{"compound": "a-InGaZnO (In:Ga:Zn = 1:2:1)", "system": "O atom (neighbours Ga at 1.80 Å (which has 4 O), In at 2.05 Å (6 O), In at 2.26 Å (5 O)), defect-free, quenched sample 4, 1 eV broadening, energy scale calibrated to ZnO's measured peak", "method": "r2SCAN with a full core hole", "remark": "such values missed their lab check; a learned potential made the glass", "X-ray absorption onset E_onset at the O K edge (0.25 Mb criterion) [eV]": 531.83, "O K-edge XAS intensity-weighted average energy (IWAE, 528–548 eV) [eV]": 538.26, "location of the 1st of 2 maxima in the O K-edge absorption cross-section [eV]": 535.1, "position of the 2nd of 2 oxygen K-edge absorption peaks [eV]": 537.8}
{"compound": "amorphous In2O3", "system": "O atom (neighbours In at 2.03 Å (which has 6 O), In at 2.06 Å (5 O), In at 2.11 Å (6 O)), defect-free, quenched sample 3, 1 eV broadening, energy scale calibrated to ZnO's measured peak", "method": "r2SCAN with a full core hole", "remark": "such values missed their lab check; a learned potential made the glass", "X-ray absorption onset E_onset at the O K edge (0.25 Mb criterion) [eV]": 531.18, "O K-edge XAS intensity-weighted average energy (IWAE, 528–548 eV) [eV]": 538.30, "location of the 1st of 2 maxima in the O K-edge absorption cross-section [eV]": 533.0, "position of the 2nd of 2 oxygen K-edge absorption peaks [eV]": 539.0}